Calculated properties

* bare monoclinic HfO2(001), surface O atom (bonded to Hf, and to C of the adsorbate; 0.7 Å above the adsorbate-free surface's top heavy atom) beside reacted hexafluoroacetylacetone (enol) (split into C5HF6O2 (on Hf and O) and H (on O)), coverage 0.95 per nm²: r2SCAN+rVV10 (remark: the surface is metastable, as it has a lower form; other products may be lower) O–Hf bond length 1.99 Å, d(O–C_ads) 1.38 Å